DFT results

## AlF$_{3}$, F knock-on, α-AlF$_{3}$ structure, struck atom bonded to 2 Al, 176-atom cell, T = 0 K, recoil about 3° off [0001] and 54° off the nearest bond vector, passing 0.8 Å from the F atom 4.1 Å ahead
r2SCAN molecular dynamics results
remark: not checked against measurements; from the kinematics of one head-on collision with a free atom
minimum Xe ion energy to give the threshold recoil (for any lasting damage): 34.0 eV
minimum electron energy to give the threshold recoil (for any lasting damage): 117 keV

## HfO$_{2}$, O knock-on, baddeleyite structure, monoclinic, a < b < c, β = 99°, Hf coordination 3, 192 atoms at 0 K, recoil vector about 3° from [-100], angle to nearest bond 59°, passing the Hf atom 3.4 Å ahead at a distance of 1.0 Å
r2SCAN molecular dynamics results
remark: this method missed its lab check in oxides; the pseudopotentials are a few % off in the closest collision; from the kinematics of one head-on collision with a free atom
minimum Xe ion energy to give the threshold recoil (for any lasting damage): 106 eV
minimum electron energy to give the threshold recoil (for any lasting damage): 242 keV

## GaN (space group P6$_{3}$mc), N knock-on, B4 (wurtzite) structure, knock-on atom with 4 bonds to Ga, 192-atom box at 0 K, knock-on direction [0.45 -1 0.55 0.56], 32° from aiming at a first neighbour, Ga atom at forward distance 1.6 Å and lateral offset 1.0 Å
r2SCAN molecular dynamics results
remark: not checked against measurements; from the kinematics of one head-on collision with a free atom
minimum Xe ion energy to give the threshold recoil (for any lasting damage): 43.1 eV
minimum electron energy to give the threshold recoil (for any lasting damage): 88.1 keV

## MgO (space group Fm-3m), O knock-on, coordination 6 Mg, 184-atom box, 0 K, recoil angle ≈3° to [211] and 33° to a PKA-to-neighbor bond vector, impact parameter b = 1.1 Å for Mg 1.8 Å ahead
r2SCAN molecular dynamics results
remark: this method missed its lab check in oxides; from the kinematics of one head-on collision with a free atom
minimum Xe ion energy to give the threshold recoil (for any lasting damage): 106 eV
minimum electron energy to give the threshold recoil (for any lasting damage): 242 keV